r2SCAN molecular dynamics predicts that one impact of a neutral 35 eV Ar atom on reconstructed β-Si3N4(0001) without any termination (impinging along the normal, 0.1 Å from the highest Si atom, its line 0.10 Å from an Si 0.6 Å down from the top and 1.66 Å from an N at the top, 0 K slab, depth counted downward from the host's highest atom, negative above it) (remark: one trajectory, not a mean) has a net potential-energy increase ΔEp after 1 fs of -0.02 eV, a net potential-energy increase ΔEp after 6 fs of 0.06 eV, a net potential-energy increase ΔEp after 11 fs of 0.81 eV, a net potential-energy increase ΔEp after 16.2 fs of 4.69 eV, a net potential-energy increase ΔEp after 22.2 fs of 19.59 eV and a net potential-energy increase ΔEp after 23.5 fs of 18.71 eV.

r2SCAN molecular dynamics predicts that one impact of a neutral 25 eV Xe atom on initially bare Si(100), with buckled dimers (p(2×2)), after adding 10.2 Cl per nm² (incident along the normal, on a line that passes 1.55 Å from Cl 0.7 Å below the top and 1.81 Å from Cl 1.9 Å below the top, slab at 0 K, depths below the host's highest atom, negative above it) (remark: one trajectory, not a mean) has a net potential-energy increase ΔEp after 1.3 fs of -0.03 eV, a net potential-energy increase ΔEp after 11.6 fs of 0.02 eV, a net potential-energy increase ΔEp after 22.3 fs of 0.44 eV, a net potential-energy increase ΔEp after 33.3 fs of 2.11 eV, a net potential-energy increase ΔEp after 44.9 fs of 4.46 eV and a net potential-energy increase ΔEp after 57.9 fs of 4.38 eV.

r2SCAN molecular dynamics predicts that the recoil ejection of MgF from the surface of initially bare MgO(100), with O replaced by 2 F at 2.8 per nm² (kick along the outward normal to the group MgF as a whole with ligands that it shared with its neighbours, which has 3 Mg-F and 1 F-Mg bonds to the surface and whose Mg is outermost, 1.41 nm² cell at 0 K, one trajectory after a recoil of 15.66 eV) has a net potential-energy increase ΔEp after 55.77 fs of 7.68 eV, a net potential-energy increase ΔEp after 68.11 fs of 9.21 eV, a net potential-energy increase ΔEp after 83.94 fs of 10.49 eV and a net potential-energy increase ΔEp after 100.04 fs of 10.17 eV.

r2SCAN molecular dynamics gives the recoil ejection of HfS from the surface of S-substituted monoclinic HfO2(-111) (6.9 S/nm² on O sites, starting from the bare surface) (collective kick of the HfS unit (shared ligands in) along the surface normal, outward, 4 Hf–S and 1 S–Hf bonds to the surface, Hf at −1.21 Å relative to the highest atom, 1.31 nm² cell, 0 K, one 16.34 eV trajectory) a net potential-energy increase ΔEp after 120.43 fs of 10.00 eV, a net potential-energy increase ΔEp after 147.43 fs of 11.67 eV, a net potential-energy increase ΔEp after 183.43 fs of 11.58 eV, a net potential-energy increase ΔEp after 234.12 fs of 11.84 eV, a net potential-energy increase ΔEp after 297.11 fs of 12.67 eV and a net potential-energy increase ΔEp after 360.11 fs of 12.46 eV.